Crystal	Symmetry	Case	Theory	εs
GaAl2PAs2	P3m1	at 4.5 GPa	DFT (PBEsol)	11.7